| compound | case | functional | remark | transition level above valence band of amorphous Al2O3 (-1/-2) [eV] | transition level below conduction band of amorphous Al2O3 (-1/-2) [eV] |
|---|---|---|---|---|---|
| oxygen interstitial close to the amorphous Al2O3/amorphous InGaZn4O7 interface | on the a-Al2O3 side, 0.3 Å from interface 2, bonds to Al: 3 at charge 0, 3 at charge -2 | HSE06 | one site in one model; a metastable level; the defect moves or rebonds away from this site; not converged with the cell's size; this method missed its lab check | 1.38 | 4.05 |